## hexagonal BaRh (P63/mmc)
r²SCAN results
surface energy of the most stable facet and termination: 0.45 J m-2

## orthorhombic Sc5Si6 (Cmmm)
r²SCAN results
surface energy of the most stable facet and termination: 1.01 J m-2